francium rubidium potassium hydride Fr2Rb3KH6 (Cm, #8) by r²SCAN+rVV10 (remark: doubtful) => CBM effective mass 0.44 mₑ
Al4P2AsSb (P-4m2) by MGGAC => CBM effective mass 0.30 mₑ
gold cadmium aluminum sulfide AuCdAlS3 (Cm, #8) by TASK => CBM effective mass 0.26 mₑ
HSe2Ta (R3m, #160) by SCAN => CBM effective mass 0.56 mₑ
InSiP (R3m) by TM (remark: doubtful) => CBM effective mass 0.34 mₑ
thallium lead gallium chloride TlPbGaCl6 (P3, #143) by MGGAC => CBM effective mass 0.79 mₑ
BeMg3N2O (P4/mmm, #123) by r²SCAN => CBM effective mass 0.28 mₑ
magnesium lithium titanium selenide MgLi2TiSe4 (I-4, #82) by GGA-PBEsol => CBM effective mass 1.83 mₑ